First-principles data

Task: estimate the r2SCAN+rVV10 result for a zirconia(001) [P4$_{2}$/nmc]/tribarium silicate (001) [I4/mcm] junction.
Answer: work of separation per unit area 1.26 J/m², minimum distance across the interface d$_{min}$ 1.94 Å and dipole potential step across the interface 3.55 eV

Q: What does r2SCAN+rVV10 give for Pm-3m LuPd(100) on Pnnm CuSe2(010)?
A: The work of separation per unit area is 4.16 J/m², the minimum distance across the interface d$_{min}$ is 2.55 Å and the contact potential across the interface is -1.46 eV.